r2SCAN predicts that NbW (Cmmm) has a signed spin polarisation of the current (majority +, minority −) of 0.0 %.
r2SCAN gives LiMnCuGe2 (P4/nmm) a signed spin polarisation of the current (majority +, minority −) of 0.0 %, a smallest unscreened plasma frequency for any polarisation direction of 2.00 eV, a maximum directional plasma frequency ωp,max of 3.22 eV, a ρλ of 27.3 10⁻¹⁶ Ω m², a ρλ along the best axis of 22.3 10⁻¹⁶ Ω m² and a resistivity × electron MFP, worst axis of 48.9 10⁻¹⁶ Ω m².